## gaseous SnS, name: tin monosulfide
ωB97M-V//ωB97X-D3(BJ) results
remark: not checked against measurements
IP_vert: 9.36 eV
adiabatic ionization energy: 9.08 eV
vertical electron affinity EA_v: 0.83 eV
adiabatic electron affinity: 0.96 eV
anion vertical detachment energy: 1.03 eV

## gaseous ZnMe(OSiMe3), name: methyl(trimethylsiloxo)zinc
ωB97M-V//ωB97X-D3(BJ) results
remark: not checked against measurements
IP_vert: 9.58 eV
adiabatic ionization energy: 8.75 eV

## gaseous BCl2(NH3), name: amminedichloroboron
B2GP-PLYP-D3(BJ)//ωB97X-D3(BJ) results
remark: not checked against measurements
IP_vert: 6.79 eV
adiabatic ionization energy: 5.52 eV
vertical electron affinity EA_v: 0.12 eV
AEA to a weakly bound anionic complex of fragments: 0.39 eV
vertical detachment energy of the anion (weakly bound fragments): 2.28 eV

## gaseous GeMeEt, name: ethyl(methyl)germanium
r2SCAN-D4//ωB97X-D3(BJ) results
remark: not checked against measurements
IP_vert: 7.98 eV
adiabatic ionization energy: 7.55 eV
vertical electron affinity EA_v: 0.63 eV
adiabatic electron affinity: 0.75 eV
anion vertical detachment energy: 0.78 eV